We ran PBEsol on TaNbSb2 [Imm2] (+1.6% biaxial strain in the (100) plane) and found that its unit cell dimension a is 3.610 Å, its b lattice parameter is 3.764 Å, its cell length c is 12.28 Å, its mass per unit volume is 10.30 g/cm^3, its average nearest-neighbor distance is 2.778 Å and its shortest Nb–X distance (X in the first shell) is 2.772 Å.

When V3PdCu3Zn [P4mm] is calculated with PET-MAD-S 1.6 (machine-learned potential) (remark: without LO-TO splitting), the top zone-centre optical mode is 289 cm^-1.

When an atomically thin sheet of WMoSe3Te is calculated with PBE, the hole effective mass (harmonic mean over directions) is 0.572 m_e.

When W2Mo2Se7Te [Pm] is calculated with PBE+D3(BJ), the unit cell dimension a is 5.721 Å, the b lattice parameter is 3.307 Å, the cell length c is 12.92 Å, the mass per unit volume is 8.424 g/cm^3, the average nearest-neighbor distance is 2.547 Å and the angle β between the conventional lattice vectors a and c is 90.02 degrees.

When NaSnP [P63mc] is calculated with AM05, the electron band mass is 0.28 m_e.

We ran PBE on Ga2NAs [P3m1] (+2% uniaxial strain along [11-20]) and found that its cell volume per atom is 18 Å^3/atom.

When K2TaNbO6 [P4/mmm] (under +3.6% shear between [001] and [100]) is calculated with LDA (remark: doubtful), the electron band mass is 0.39 m_e.

When HfZrNbN3 [P-3m1] (P-3m1 ordering, 0% unlike pairs) is calculated with PET-OMat-S (machine-learned potential), the E − E(P3m1 ordering) is 17.65 meV per atom.

We ran WC on WMoS6 [P4/mmm] (at 4 GPa) and found that its calculated E_gap is 0.0 eV.

When InAlPAs [Pm] is calculated with LDA, the average of the 4 shortest interatomic distances from the As site is 2.514 Å.

When NbBGe2 [P3m1] is calculated with r2SCAN, the mass per unit volume is 6.020 g/cm^3, the average nearest-neighbor distance is 2.270 Å, the unit cell dimension a is 3.784 Å, the cell length c is 5.538 Å and the average of the 7 shortest interatomic distances from the Nb site is 2.513 Å.

When Ti4Cu5Ni [P4/mmm] is calculated with EAM (force field), the Hill shear modulus is 33.32 GPa, the Hill Young's modulus E_H is 91.13 GPa, the C11 is 123.2 GPa, the C12 is 114.2 GPa, the C13 is 107.9 GPa and the C33 is 125.0 GPa.